Crystal & Space group & Case & Method & Remark & Result \\
\hline
Nb2O12Sc5 & C2/m & - & LDA & - & density of states within about 0.4 eV of the Fermi level 0.064 states/eV per atom \\
ordered In0.75Al0.25P0.5Sb0.5 & Pmm2 & - & PBEsol & doubtful: the gap is so narrow that the bands may be crossed or inverted & calculated band gap 0.08 eV \\
PRbZn & P4/nmm & same cell size and shape as KZnP & r²SCAN & - & mean distance to the nearest neighbour 2.752 Å; mean distance from the Rb site to its 13 nearest neighbours 3.475 Å \\
AlBO4Zn & I-4 & +0.8% (001) biaxial strain & PBEsol & - & energy relative to the unstrained cell 0.733 meV/atom; mean in-plane stress, positive in tension 1.458 GPa \\
ordered Ga0.5Al1.5NAs & P3m1 & - & PET-OMat-S (machine-learned potential) & - & volume 16.7 Å³/atom \\
BaPdBi2O6 & R3 & - & r2SCAN+D3(BJ)-ATM & - & static permittivity 19.9 \\
Ge7C & Amm2 & +1.6% biaxial strain in the (001) plane, other dimensions held & r²SCAN & - & mean distance to the nearest neighbour 2.260 Å; shortest distance from C to its first shell of neighbours 2.100 Å; longest distance from C to its first shell of neighbours 2.275 Å \\
ordered K0.5Li0.5Se3At & R3 & - & HSE06 & - & calculated smallest direct gap 1.716 eV \\
ordered ZnS0.2Te0.8 & Imm2 & - & PBEsol & - & mean electron mass 0.10 m_e \\
BeCuF4 & P21/c & - & HSE06 & - & net moment 0.17 μB/atom \\
ordered Mg0.5Zn0.5SiSb2 & I-4 & - & rev-vdW-DF2 & doubtful: it includes the strain energy of another functional's geometry & energy of formation 0.03 eV/atom \\
Al3InS6 & R3 & - & evGW@r2SCAN & - & calculated band gap 3.58 eV \\